First-principles data

Q: What does r2SCAN give for Er2FeSi2 (C2/m)?
A: The bulk modulus is 100 GPa.

Q: What does r2SCAN give for CrSi15N32 (R-3)?
A: The bulk modulus is 344 GPa.

Task: estimate the r2SCAN+U result for Ca3PbFe12Ti16O48 (R3).
Answer: bulk modulus 207 GPa

Q: What does r2SCAN give for NiRu2Al3 (Cmmm)?
A: The bulk modulus is 205 GPa.